Calculations on CsLiAu$_2$Te$_2$ [Cccm, no. 66] with HSE06 yield a calculated E$_{gap}$ of 2.19 eV.
With r2SCAN+U, we obtain for KNiO2 [C2/m] a theoretical density of 3.14 g cm⁻³ and a decomposition energy ΔE$_d$ (compound minus competing phases) of -1 meV/atom.